Relaxed structures from a DFT study of the reaction O-H* + Zr(MeCp)2Me(OMe) → O-Zr(MeCp)2(OMe)* + CH4 (first ligand exchange) on hydroxylated α-Al2O3(0001), with 15.3 bridging OH per nm²

They can include metastable forms, forms that only their symmetry keeps from distorting, and reference structures, such as a clean host or a free molecule. Many lattices were held, and may come from another functional. Learned potentials proposed many of the starting structures, and made any amorphous part.

A slab (49 Al, 14 C, 41 H, 85 O and 1 Zr atoms), relaxed in r2SCAN+rVV10 with the first 35 atoms held:
190
Lattice="12.5758 0 0 -6.2879 10.891 0 0 0 27.5" pbc="T T F"
Al 0.001 0 6
Al 8.085 1.556 6
Al 3.594 3.112 6
Al -0.897 4.668 6
Al 7.187 6.224 6
Al 2.696 7.78 6
Al -1.796 9.335 6
O 11.002 0.59 6.137
O 1.299 1.069 6.137
O 3.871 1.453 6.137
O 6.511 2.146 6.137
O 9.383 2.625 6.137
O -0.621 3.009 6.137
O 2.019 3.702 6.137
O 4.892 4.181 6.137
O 7.464 4.565 6.137
O -2.472 5.258 6.137
O 0.401 5.737 6.137
O 2.972 6.121 6.137
O 5.612 6.814 6.137
O -4.091 7.293 6.137
O -1.519 7.677 6.137
O 1.121 8.369 6.137
O 3.994 8.848 6.137
O 6.565 9.233 6.137
O -3.37 9.925 6.137
O -0.498 10.404 6.137
O 2.074 10.789 6.137
Al 5.391 1.038 7.002
Al 0.899 2.594 7.002
Al 8.984 4.149 7.002
Al 4.492 5.705 7.002
Al 0.001 7.261 7.002
Al -4.491 8.817 7.002
Al 3.594 10.373 7.002
Al 2.696 0.519 7.278
Al 10.78 2.075 7.279
Al 6.289 3.631 7.279
Al 1.798 5.187 7.279
Al -2.694 6.742 7.279
Al 5.39 8.298 7.279
Al 0.899 9.854 7.279
O 4.276 0.066 8.279
O 6.788 0.559 8.278
O 9.599 0.931 8.279
O -0.216 1.621 8.279
O 2.296 2.113 8.274
O 5.107 2.486 8.276
O 7.869 3.178 8.28
O 10.38 3.671 8.277
O 0.615 4.043 8.275
O 3.378 4.735 8.277
O 5.89 5.227 8.275
O 8.7 5.6 8.278
O -1.115 6.29 8.279
O 1.398 6.783 8.277
O 4.209 7.156 8.277
O 6.972 7.847 8.279
O -3.093 8.338 8.278
O -0.282 8.711 8.278
O 2.479 9.402 8.28
O 4.991 9.894 8.278
O -4.773 10.267 8.279
Al 3.594 3.11 9.147
Al -0.897 4.666 9.15
Al 7.187 6.222 9.149
Al -1.794 9.334 9.149
Al 8.086 1.555 9.151
Al 2.696 7.778 9.152
Al -6.286 10.889 9.15
Al 5.388 1.039 9.607
Al 0.896 2.593 9.605
Al 8.98 4.151 9.608
Al 4.489 5.705 9.607
Al -0.001 7.261 9.607
Al -4.493 8.818 9.607
Al 3.591 10.373 9.608
O 8.361 0.121 10.463
O 11.187 0.477 10.467
O 1.111 0.963 10.463
O 3.87 1.675 10.459
O 6.695 2.032 10.467
O 9.195 2.519 10.462
O -0.623 3.231 10.457
O 2.205 3.586 10.453
O 4.706 4.072 10.455
O 7.461 4.79 10.461
O -2.287 5.143 10.467
O 0.211 5.629 10.458
O 2.969 6.346 10.46
O 5.799 6.704 10.459
O 8.299 7.188 10.464
O -1.52 7.901 10.461
O 1.305 8.256 10.468
O 3.805 8.743 10.465
O 6.565 9.457 10.462
O -3.186 9.813 10.466
O -0.685 10.3 10.462
Al 2.696 0.518 11.382
Al 10.779 2.074 11.38
Al 6.288 3.629 11.388
Al 1.794 5.179 11.381
Al -2.693 6.739 11.381
Al 5.391 8.297 11.378
Al 0.9 9.852 11.383
Al 12.554 0.022 11.72
Al 8.062 1.578 11.719
Al 3.571 3.132 11.709
Al -0.91 4.682 11.719
Al 7.165 6.241 11.716
Al 2.672 7.792 11.723
Al -1.819 9.357 11.716
O 6.943 0.44 12.61
H 4.819 0.606 12.647
O 9.605 1.101 12.565
O -0.42 1.545 12.628
O 2.447 1.998 12.6
H 0.331 2.166 12.635
O 5.108 2.658 12.569
O 7.656 3.097 12.624
O -2.039 3.551 12.605
O 0.63 4.214 12.56
O 3.164 4.654 12.599
O 6.025 5.117 12.582
H 3.918 5.269 12.626
O 8.707 5.768 12.567
O -1.315 6.212 12.619
O 1.538 6.666 12.6
H -0.552 6.819 12.617
O 4.219 7.324 12.561
O 6.762 7.762 12.626
O -2.937 8.22 12.61
H 7.517 8.379 12.647
O -0.278 8.886 12.565
O 2.273 9.315 12.633
O 5.144 9.776 12.608
H 3.029 9.93 12.65
O -4.768 10.435 12.567
O -2.22 10.878 12.627
H 8.401 3.723 12.655
H 7.353 0.153 13.431
H 2.853 1.718 13.424
H -1.618 3.246 13.414
H 1.858 6.344 13.448
H -2.519 7.929 13.426
H 5.554 9.479 13.426
H 9.766 1.379 13.467
H 5.271 2.953 13.467
H 0.853 4.436 13.473
H 6.316 4.88 13.466
H 8.852 6.05 13.471
H 4.413 7.577 13.464
H -0.124 9.18 13.464
H -4.598 10.713 13.468
H -1.047 5.024 14.682
H 4.357 5.713 14.764
H -0.071 7.377 14.834
H 2.659 7.965 14.899
H 4.229 3.985 15.113
H 1.539 2.132 15.343
H -0.611 3.434 15.382
C -0.499 4.525 15.49
O 0.863 4.884 15.451
C 4.265 4.982 15.572
H 3.191 1.587 15.692
C -0.095 7.8 15.842
H -0.33 8.87 15.761
C 2.488 7.728 15.944
C 2.207 1.772 16.133
H 5.164 5.044 16.196
H -0.963 4.812 16.444
H -0.915 7.332 16.392
H 1.82 0.809 16.483
C 1.212 7.614 16.538
Zr 2.327 5.27 16.742
H 4.544 7.585 16.805
C 3.473 7.55 16.952
C 2.31 2.745 17.263
H 4.503 3.017 17.482
H 0.184 3.139 17.795
C 3.505 3.264 17.816
C 1.409 7.305 17.906
C 1.234 3.325 17.98
C 2.811 7.298 18.167
H 0.623 7.163 18.637
C 3.174 4.165 18.853
C 1.76 4.203 18.954
H 3.276 7.123 19.126
H 3.875 4.713 19.466
H 1.188 4.786 19.662

A slab (49 Al, 14 C, 41 H, 85 O and 1 Zr atoms), relaxed in r2SCAN+rVV10 with the first 35 atoms held:
190
Lattice="12.5758 0 0 -6.2879 10.891 0 0 0 27.5" pbc="T T F"
Al 0.001 0 6
Al 8.085 1.556 6
Al 3.594 3.112 6
Al -0.897 4.668 6
Al 7.187 6.224 6
Al 2.696 7.78 6
Al -1.796 9.335 6
O 11.002 0.59 6.137
O 1.299 1.069 6.137
O 3.871 1.453 6.137
O 6.511 2.146 6.137
O 9.383 2.625 6.137
O -0.621 3.009 6.137
O 2.019 3.702 6.137
O 4.892 4.181 6.137
O 7.464 4.565 6.137
O -2.472 5.258 6.137
O 0.401 5.737 6.137
O 2.972 6.121 6.137
O 5.612 6.814 6.137
O -4.091 7.293 6.137
O -1.519 7.677 6.137
O 1.121 8.369 6.137
O 3.994 8.848 6.137
O 6.565 9.233 6.137
O -3.37 9.925 6.137
O -0.498 10.404 6.137
O 2.074 10.788 6.137
Al 5.39 1.038 7.002
Al 0.899 2.594 7.002
Al 8.984 4.149 7.002
Al 4.492 5.705 7.002
Al 0.001 7.261 7.002
Al -4.49 8.817 7.002
Al 3.594 10.373 7.002
Al 2.696 0.519 7.278
Al 10.78 2.075 7.279
Al 6.289 3.631 7.279
Al 1.797 5.187 7.28
Al -2.694 6.743 7.279
Al 5.39 8.299 7.279
Al 0.899 9.854 7.279
O 4.275 0.067 8.278
O 6.788 0.559 8.277
O 9.599 0.932 8.279
O -0.216 1.623 8.28
O 2.296 2.115 8.277
O 5.108 2.488 8.276
O 7.87 3.178 8.28
O 10.381 3.67 8.278
O 0.615 4.043 8.278
O 3.377 4.734 8.279
O 5.89 5.227 8.276
O 8.7 5.599 8.278
O -1.114 6.289 8.279
O 1.397 6.781 8.277
O 4.208 7.155 8.279
O 6.97 7.846 8.28
O -3.095 8.339 8.275
O -0.282 8.711 8.276
O 2.48 9.402 8.28
O 4.991 9.894 8.278
O -4.774 10.267 8.278
Al 3.595 3.11 9.146
Al 7.187 6.222 9.148
Al -1.795 9.333 9.148
Al 0.001 -0.001 9.15
Al 8.087 1.554 9.151
Al -0.897 4.668 9.15
Al 2.694 7.778 9.153
Al 5.39 1.037 9.606
Al 0.896 2.595 9.607
Al 8.981 4.149 9.607
Al 4.486 5.707 9.608
Al -0.001 7.262 9.609
Al -4.493 8.818 9.606
Al 3.591 10.371 9.609
O 8.361 0.121 10.463
O 11.187 0.477 10.467
O 1.111 0.964 10.462
O 3.87 1.679 10.455
O 6.697 2.034 10.464
O 9.196 2.518 10.463
O -0.622 3.232 10.463
O 2.201 3.589 10.468
O 4.708 4.074 10.457
O 7.464 4.79 10.461
O -2.29 5.142 10.468
O 0.212 5.629 10.463
O 2.968 6.345 10.462
O 5.797 6.7 10.464
O 8.297 7.188 10.463
O -1.528 7.899 10.451
O 1.31 8.258 10.46
O 3.808 8.743 10.466
O 6.564 9.457 10.462
O -3.187 9.813 10.463
O -0.686 10.298 10.458
Al 2.698 0.519 11.376
Al 10.78 2.072 11.382
Al 6.292 3.628 11.38
Al 1.793 5.185 11.396
Al -2.694 6.741 11.38
Al 5.39 8.298 11.383
Al 0.899 9.853 11.388
Al 12.555 0.021 11.719
Al 8.064 1.574 11.721
Al 3.576 3.132 11.707
Al -0.915 4.68 11.717
Al 7.163 6.243 11.713
Al 2.673 7.796 11.722
Al -1.817 9.357 11.716
O -0.272 8.887 12.529
O 6.936 0.447 12.6
H 4.831 0.592 12.642
O 9.608 1.1 12.565
O -0.419 1.545 12.625
O 2.455 1.999 12.603
H 0.334 2.164 12.642
O 5.114 2.658 12.561
O 7.663 3.097 12.625
O -2.046 3.554 12.608
O 0.617 4.227 12.593
O 3.185 4.663 12.601
O 6.045 5.108 12.609
H 3.931 5.288 12.621
O 8.702 5.778 12.578
O -1.317 6.212 12.61
O 1.539 6.671 12.6
H -0.552 6.816 12.597
O 4.219 7.319 12.561
O 6.765 7.765 12.625
O -2.937 8.223 12.61
H 7.519 8.382 12.64
O 2.273 9.318 12.631
O 5.147 9.776 12.612
O -4.766 10.437 12.563
O -2.222 10.88 12.62
H 8.418 3.711 12.654
H 3.027 9.934 12.653
H 7.294 0.146 13.439
H 2.875 1.685 13.409
H -1.644 3.251 13.427
H 6.466 4.812 13.421
H -2.521 7.952 13.435
H 5.557 9.475 13.427
H 9.772 1.37 13.469
H 5.291 2.921 13.465
H 0.74 4.51 13.508
H 8.809 6.119 13.467
H 1.846 6.39 13.468
H 4.389 7.559 13.472
H -0.088 8.965 13.468
H -4.594 10.702 13.467
H 2.747 3.768 14.52
H -0.658 7.38 14.641
H -2.048 5.248 14.784
H 0.919 8.101 15.048
H -0.5 2.821 15.067
C 2.261 3.715 15.498
C -0.032 7.74 15.463
H 1.798 2.725 15.613
O 1.285 4.727 15.585
H 3.325 7.867 15.646
H 10.568 2.168 15.725
H 3.721 6.141 15.701
C -1.946 5.175 15.863
C -1.099 2.728 15.978
H -0.536 8.579 15.955
H 3.022 3.827 16.282
C 3.621 7.046 16.308
C -1.452 4.054 16.565
H -2.613 7.187 16.569
H -0.528 2.118 16.683
H 4.611 7.286 16.711
Zr 0.31 5.936 16.81
C -2.223 6.206 16.802
C 2.619 6.872 17.406
H 1.563 8.827 17.401
C 1.673 7.84 17.826
C -1.368 4.414 17.933
H 2.981 4.8 18.144
C -1.876 5.735 18.083
C 2.421 5.723 18.212
H -1.03 3.766 18.732
C 0.891 7.29 18.867
H -1.968 6.278 19.012
C 1.355 5.973 19.106
H 0.088 7.791 19.389
H 0.972 5.287 19.848

A slab (49 Al, 13 C, 37 H, 85 O and 1 Zr atoms), relaxed in r2SCAN+rVV10 with the first 35 atoms held:
185
Lattice="12.5758 0 0 -6.2879 10.891 0 0 0 27.5" pbc="T T F"
Al 0.001 0 6
Al 8.085 1.556 6
Al 3.594 3.112 6
Al -0.897 4.668 6
Al 7.187 6.224 6
Al 2.696 7.78 6
Al -1.796 9.335 6
O 11.002 0.59 6.137
O 1.299 1.069 6.137
O 3.871 1.453 6.137
O 6.511 2.146 6.137
O 9.383 2.625 6.137
O -0.621 3.009 6.137
O 2.019 3.702 6.137
O 4.892 4.181 6.137
O 7.464 4.565 6.137
O -2.472 5.258 6.137
O 0.401 5.737 6.137
O 2.972 6.121 6.137
O 5.612 6.814 6.137
O -4.091 7.293 6.137
O -1.519 7.677 6.137
O 1.121 8.369 6.137
O 3.994 8.848 6.137
O 6.565 9.233 6.137
O -3.37 9.925 6.137
O -0.498 10.404 6.137
O 2.074 10.789 6.137
Al 5.391 1.038 7.002
Al 0.899 2.594 7.002
Al 8.984 4.149 7.002
Al 4.492 5.705 7.002
Al 0.001 7.261 7.002
Al -4.491 8.817 7.002
Al 3.594 10.373 7.002
Al 2.695 0.517 7.279
Al 10.779 2.073 7.28
Al 6.291 3.63 7.279
Al 1.797 5.19 7.278
Al -2.695 6.743 7.278
Al 5.39 8.298 7.279
Al 0.9 9.855 7.279
O 4.273 0.071 8.28
O 6.786 0.56 8.276
O 9.6 0.932 8.278
O -0.215 1.625 8.284
O 2.294 2.119 8.285
O 5.107 2.489 8.282
O 7.874 3.176 8.281
O 10.388 3.667 8.282
O 0.616 4.042 8.284
O 3.378 4.729 8.277
O 5.891 5.221 8.277
O 8.704 5.596 8.278
O -1.115 6.291 8.276
O 1.397 6.784 8.273
O 4.211 7.153 8.271
O 6.973 7.843 8.277
O -3.096 8.34 8.272
O -0.287 8.714 8.273
O 2.478 9.404 8.275
O 4.991 9.895 8.273
O -4.778 10.269 8.278
Al 3.597 3.115 9.143
Al -0.898 4.672 9.148
Al 7.192 6.219 9.15
Al -1.8 9.334 9.149
Al 8.088 1.55 9.155
Al 2.698 7.784 9.154
Al 6.283 10.887 9.15
Al 5.39 1.037 9.609
Al 0.898 2.592 9.604
Al 8.987 4.142 9.611
Al 4.5 5.712 9.599
Al -0.006 7.276 9.603
Al -4.498 8.81 9.606
Al 3.587 10.365 9.613
O 2.972 6.337 10.426
O -1.532 7.902 10.447
O 3.803 8.733 10.45
O 8.357 0.125 10.46
O 11.186 0.473 10.467
O 1.103 0.962 10.47
O 3.852 1.685 10.462
O 6.7 2.035 10.459
O 9.208 2.519 10.475
O -0.596 3.229 10.496
O 2.195 3.608 10.493
O 4.696 4.079 10.473
O 7.468 4.782 10.461
O -2.278 5.133 10.466
O 0.211 5.632 10.452
O 5.812 6.692 10.451
O 8.305 7.18 10.46
O 1.303 8.258 10.455
O 6.554 9.445 10.458
O -3.191 9.813 10.452
O -0.693 10.302 10.46
Al 1.805 5.258 11.334
Al 2.683 0.506 11.362
Al 10.79 2.066 11.402
Al 6.3 3.625 11.379
Al -2.688 6.738 11.383
Al 5.377 8.271 11.4
Al 0.896 9.852 11.396
Al 8.07 1.569 11.729
Al 3.585 3.126 11.704
Al -0.894 4.685 11.718
Al 7.171 6.236 11.716
Al 2.66 7.783 11.74
Al -1.823 9.363 11.718
Al 6.243 10.852 11.718
O 5.116 2.641 12.539
O 4.224 7.326 12.498
O -0.286 8.894 12.54
O -4.766 10.446 12.542
O 4.035 0.011 12.605
O 6.928 0.451 12.599
H 4.806 0.606 12.639
O 9.617 1.111 12.568
H 0.451 1.896 12.645
O 2.375 2.057 12.602
O 7.656 3.095 12.625
O -1.983 3.552 12.628
O 6.028 5.106 12.592
O 8.716 5.759 12.566
O -1.29 6.219 12.582
O 1.615 6.62 12.627
H -0.56 6.865 12.566
O 6.774 7.753 12.619
O -2.946 8.226 12.599
H 7.536 8.357 12.632
O 2.269 9.326 12.599
O 5.114 9.752 12.594
H 3.042 9.916 12.641
O -0.422 1.481 12.65
H 1.038 3.457 12.748
H 8.399 3.724 12.663
O 0.691 4.36 12.681
O 3.19 4.63 12.686
H 3.975 5.217 12.686
H 2.729 1.763 13.45
H 6.382 4.836 13.443
H 7.24 0.142 13.455
H 9.772 1.305 13.493
H 5.371 2.772 13.452
H -1.615 3.283 13.474
H 8.87 6.036 13.47
H 4.259 7.174 13.454
H -2.581 8.015 13.465
H -0.153 8.952 13.494
H 5.396 9.436 13.456
H -4.544 10.523 13.47
H 1.453 8.166 14.307
Zr 1.81 5.637 14.419
H -1.113 7.163 14.611
H 0.725 2.565 14.675
H 4.063 2.919 14.909
O 3.648 6.244 14.879
H 5.659 6.558 15.156
C 0.973 7.806 15.217
C 1.006 3.365 15.348
C -0.466 7.624 15.348
H -0.885 4.548 15.546
H 5.096 4.91 15.525
H 3.167 1.583 15.64
C 4.828 5.976 15.58
C 3.463 2.629 15.778
C 0.149 4.384 15.824
H 3.293 9.214 15.862
C 2.274 3.519 15.96
C 1.422 8.356 16.474
H 4.119 2.664 16.65
H 4.735 6.24 16.641
C -0.826 7.973 16.636
C 2.178 4.629 16.832
C 0.88 5.165 16.752
C 2.82 8.797 16.758
H -1.815 7.871 17.069
H 3.455 7.967 17.087
H 0.512 6.03 17.282
C 0.333 8.442 17.323
H 2.982 5.016 17.444
H 2.844 9.556 17.544
H 0.357 8.805 18.345

A slab (49 Al, 13 C, 37 H, 85 O and 1 Zr atoms), relaxed in r2SCAN+rVV10 with the first 35 atoms held:
185
Lattice="12.5758 0 0 -6.2879 10.891 0 0 0 27.5" pbc="T T F"
Al 0.001 0 6
Al 8.085 1.556 6
Al 3.594 3.112 6
Al -0.897 4.668 6
Al 7.187 6.224 6
Al 2.696 7.78 6
Al -1.796 9.335 6
O 11.002 0.59 6.137
O 1.299 1.069 6.137
O 3.871 1.453 6.137
O 6.511 2.146 6.137
O 9.383 2.625 6.137
O -0.621 3.009 6.137
O 2.019 3.702 6.137
O 4.892 4.181 6.137
O 7.464 4.565 6.137
O -2.472 5.258 6.137
O 0.401 5.737 6.137
O 2.972 6.121 6.137
O 5.612 6.814 6.137
O -4.091 7.293 6.137
O -1.519 7.677 6.137
O 1.121 8.369 6.137
O 3.994 8.848 6.137
O 6.565 9.233 6.137
O -3.37 9.925 6.137
O -0.498 10.404 6.137
O 2.074 10.789 6.137
Al 5.391 1.038 7.002
Al 0.899 2.594 7.002
Al 8.984 4.149 7.002
Al 4.492 5.705 7.002
Al 0.001 7.261 7.002
Al -4.491 8.817 7.002
Al 3.594 10.373 7.002
Al 2.695 0.517 7.279
Al 10.779 2.073 7.28
Al 6.291 3.63 7.278
Al 1.797 5.19 7.278
Al -2.695 6.744 7.278
Al 5.39 8.298 7.279
Al 0.9 9.855 7.28
O 4.273 0.071 8.28
O 6.786 0.56 8.277
O 9.599 0.932 8.279
O -0.215 1.625 8.284
O 2.294 2.118 8.285
O 5.107 2.489 8.281
O 7.874 3.176 8.281
O 10.388 3.667 8.282
O 0.616 4.042 8.284
O 3.378 4.73 8.277
O 5.891 5.221 8.277
O 8.704 5.596 8.277
O -1.115 6.291 8.276
O 1.397 6.784 8.273
O 4.211 7.153 8.271
O 6.973 7.843 8.276
O -3.096 8.339 8.271
O -0.286 8.714 8.274
O 2.478 9.404 8.275
O 4.991 9.894 8.273
O -4.778 10.269 8.278
Al 3.597 3.115 9.142
Al -0.898 4.672 9.149
Al 7.193 6.219 9.149
Al -1.8 9.334 9.149
Al 8.089 1.551 9.156
Al 2.698 7.784 9.155
Al 6.283 10.887 9.15
Al 5.39 1.037 9.609
Al 0.897 2.592 9.604
Al 8.987 4.143 9.611
Al 4.5 5.712 9.599
Al -0.006 7.276 9.603
Al -4.499 8.81 9.606
Al 3.586 10.365 9.614
O 2.973 6.337 10.426
O 5.812 6.693 10.45
O -1.531 7.901 10.448
O 8.357 0.125 10.462
O 11.185 0.473 10.466
O 1.103 0.961 10.468
O 3.854 1.685 10.462
O 6.699 2.036 10.461
O 9.207 2.519 10.475
O -0.596 3.228 10.496
O 2.195 3.607 10.491
O 4.696 4.079 10.472
O 7.468 4.783 10.46
O -2.277 5.133 10.466
O 0.211 5.631 10.452
O 8.306 7.18 10.46
O 1.303 8.257 10.456
O 3.802 8.733 10.451
O 6.554 9.444 10.457
O -3.191 9.812 10.452
O -0.693 10.301 10.461
Al 1.805 5.257 11.332
Al 2.683 0.505 11.361
Al 10.79 2.066 11.402
Al 6.3 3.626 11.379
Al -2.687 6.738 11.384
Al 5.377 8.271 11.401
Al 0.896 9.852 11.399
Al 8.069 1.569 11.731
Al 3.586 3.125 11.702
Al -0.894 4.685 11.718
Al 7.173 6.238 11.714
Al 2.659 7.782 11.742
Al -1.823 9.363 11.718
Al 6.243 10.851 11.718
O 5.113 2.643 12.545
O 4.223 7.327 12.5
O -0.286 8.893 12.542
O -4.766 10.445 12.541
O 4.035 0.012 12.605
O 6.927 0.451 12.599
H 4.805 0.607 12.64
O 9.616 1.112 12.571
O -0.423 1.48 12.649
H 0.449 1.896 12.642
O 2.374 2.055 12.599
O 7.655 3.096 12.626
O -1.982 3.551 12.629
O 6.028 5.108 12.588
O 8.716 5.759 12.565
O -1.29 6.217 12.584
O 1.615 6.617 12.629
H -0.56 6.864 12.57
O 6.774 7.753 12.619
O -2.946 8.226 12.599
H 7.535 8.359 12.632
O 2.267 9.324 12.604
O 5.114 9.753 12.594
H 3.04 9.914 12.647
H 1.039 3.453 12.745
H 8.397 3.725 12.663
O 0.693 4.356 12.68
O 3.191 4.629 12.682
H 3.974 5.218 12.681
H 2.723 1.75 13.445
H 6.385 4.844 13.441
H 7.229 0.148 13.46
H 9.77 1.319 13.494
H 5.355 2.814 13.456
H -1.61 3.28 13.473
H 8.872 6.038 13.47
H 4.257 7.168 13.455
H -2.582 8.015 13.466
H -0.149 8.952 13.495
H 5.397 9.439 13.456
H -4.543 10.52 13.469
H 1.461 8.158 14.321
Zr 1.814 5.624 14.416
H -1.111 7.177 14.621
H 0.788 2.529 14.659
H 3.96 2.687 14.866
O 3.655 6.229 14.871
H 5.665 6.539 15.153
C 0.982 7.792 15.229
C 1.044 3.335 15.335
H 5.123 4.857 15.371
C -0.458 7.621 15.363
H -0.869 4.488 15.484
C 4.845 5.911 15.531
C 0.159 4.339 15.792
C 3.486 2.614 15.851
H 3.314 9.177 15.887
H 3.213 1.564 16.002
C 2.295 3.508 15.978
C 1.44 8.32 16.493
H 4.246 2.861 16.595
H 4.763 6.071 16.613
C 0.858 5.135 16.732
C -0.811 7.957 16.656
C 2.163 4.62 16.841
C 2.844 8.744 16.777
H -1.8 7.857 17.091
H 3.475 7.901 17.082
H 0.467 5.998 17.251
C 0.355 8.404 17.347
H 2.947 5.023 17.469
H 2.879 9.486 17.579
H 0.386 8.751 18.374

A slab (49 Al, 13 C, 37 H, 85 O and 1 Zr atoms), relaxed in r2SCAN+rVV10 with the first 35 atoms held:
185
Lattice="12.5758 0 0 -6.2879 10.891 0 0 0 27.5" pbc="T T F"
Al 0.001 0 6
Al 8.085 1.556 6
Al 3.594 3.112 6
Al -0.897 4.668 6
Al 7.187 6.224 6
Al 2.696 7.78 6
Al -1.796 9.335 6
O 11.002 0.59 6.137
O 1.299 1.069 6.137
O 3.871 1.453 6.137
O 6.511 2.146 6.137
O 9.383 2.625 6.137
O -0.621 3.009 6.137
O 2.019 3.702 6.137
O 4.892 4.181 6.137
O 7.464 4.565 6.137
O -2.472 5.258 6.137
O 0.401 5.737 6.137
O 2.972 6.121 6.137
O 5.612 6.814 6.137
O -4.091 7.293 6.137
O -1.519 7.677 6.137
O 1.121 8.369 6.137
O 3.994 8.848 6.137
O 6.565 9.233 6.137
O -3.37 9.925 6.137
O -0.498 10.404 6.137
O 2.074 10.788 6.137
Al 5.39 1.038 7.002
Al 0.899 2.594 7.002
Al 8.984 4.149 7.002
Al 4.492 5.705 7.002
Al 0.001 7.261 7.002
Al -4.49 8.817 7.002
Al 3.594 10.373 7.002
Al 2.695 0.516 7.279
Al 10.779 2.072 7.279
Al 6.291 3.63 7.278
Al 1.797 5.192 7.278
Al -2.695 6.744 7.278
Al 5.39 8.298 7.28
Al 0.9 9.854 7.281
O 4.274 0.071 8.283
O 6.785 0.561 8.278
O 9.598 0.931 8.279
O -0.215 1.623 8.282
O 2.294 2.115 8.279
O 5.105 2.488 8.28
O 7.871 3.175 8.281
O 10.385 3.665 8.279
O 0.613 4.042 8.277
O 3.38 4.735 8.273
O 5.893 5.221 8.271
O 8.705 5.595 8.276
O -1.114 6.291 8.279
O 1.398 6.786 8.282
O 4.21 7.153 8.276
O 6.975 7.845 8.276
O -3.092 8.341 8.275
O -0.283 8.714 8.278
O 2.475 9.402 8.281
O 4.991 9.894 8.275
O -4.775 10.269 8.279
Al 3.593 3.116 9.134
Al -0.9 4.667 9.142
Al 7.194 6.219 9.146
Al 8.086 1.549 9.154
Al 2.701 7.787 9.175
Al -1.797 9.337 9.154
Al 6.286 10.887 9.153
Al 5.384 1.038 9.613
Al 0.899 2.587 9.601
Al 8.983 4.141 9.611
Al 4.501 5.71 9.593
Al -0.004 7.272 9.604
Al -4.491 8.815 9.609
Al 3.586 10.364 9.613
O 2.2 3.62 10.449
O 2.976 6.345 10.443
O 5.814 6.69 10.439
O 8.356 0.121 10.462
O 11.184 0.471 10.468
O 1.099 0.961 10.475
O 3.849 1.682 10.467
O 6.691 2.034 10.471
O 9.203 2.515 10.47
O -0.601 3.219 10.486
O 4.707 4.077 10.461
O 7.469 4.782 10.461
O -2.278 5.129 10.461
O 0.215 5.625 10.452
O 8.311 7.181 10.454
O -1.521 7.911 10.453
O 1.297 8.24 10.489
O 3.793 8.737 10.456
O 6.557 9.446 10.456
O -3.192 9.818 10.467
O -0.687 10.304 10.467
Al 1.804 5.251 11.325
Al 2.674 0.518 11.406
Al 10.783 2.059 11.397
Al 6.298 3.626 11.398
Al -2.68 6.741 11.376
Al 5.373 8.27 11.366
Al 0.905 9.848 11.392
Al 8.063 1.572 11.725
Al 3.588 3.127 11.676
Al -0.893 4.672 11.706
Al 7.18 6.239 11.71
Al -1.823 9.373 11.723
Al 6.238 10.849 11.722
Al 2.633 7.745 11.803
H 3.944 5.313 12.545
O 4.245 7.281 12.491
O 4.036 0.009 12.619
O 6.943 0.439 12.61
O 9.605 1.105 12.566
O 2.34 2.096 12.555
O 5.092 2.655 12.568
O 7.661 3.093 12.626
H 1.088 3.355 12.557
O -1.985 3.544 12.626
O 0.698 4.251 12.641
O 3.207 4.667 12.6
O 6.045 5.109 12.594
O 8.723 5.765 12.565
O -1.283 6.218 12.55
H -0.531 6.837 12.597
O 6.765 7.753 12.601
O -2.936 8.221 12.601
H 7.512 8.373 12.642
O -0.284 8.893 12.577
O 2.267 9.31 12.633
O 5.108 9.731 12.591
H 3.046 9.895 12.641
O -4.778 10.447 12.567
H 4.772 0.645 12.675
O -0.459 1.455 12.674
H 8.403 3.721 12.663
O 1.618 6.558 12.711
H 0.399 1.886 12.761
H 7.34 0.166 13.442
H 4.479 7.416 13.415
H -2.56 7.957 13.446
H 9.776 1.321 13.483
H 2.518 2.211 13.512
H 5.202 2.919 13.484
H -1.594 3.246 13.453
H 6.399 4.856 13.452
H 8.845 6.061 13.469
H -0.123 9.215 13.465
H 5.417 9.444 13.456
H -4.575 10.632 13.485
Zr 1.793 5.291 14.401
H 4.374 5.773 14.406
H -1.388 5.178 14.523
H 3.453 8.387 14.673
H -0.263 7.578 14.825
O 2.455 3.408 14.864
C -0.606 5.415 15.227
C 3.866 6.224 15.259
H -0.189 2.492 15.41
C -0.027 6.696 15.402
C 3.762 7.667 15.425
H 2.196 1.617 15.864
H 3.823 2.315 15.947
C 2.752 2.564 15.941
C -0.011 4.518 16.146
C -0.4 3.083 16.309
C 0.953 6.588 16.409
H -1.473 3.003 16.512
C 4.18 5.712 16.573
H 4.399 4.674 16.798
H 1.606 7.371 16.765
C 3.934 7.958 16.763
H 2.511 3.013 16.911
C 0.96 5.246 16.864
H 0.128 2.615 17.14
H 3.828 8.939 17.216
C 4.193 6.749 17.483
H 1.62 4.857 17.627
C 4.416 6.647 18.956
H 4.672 5.625 19.246
H 5.229 7.302 19.286
H 3.526 6.939 19.525
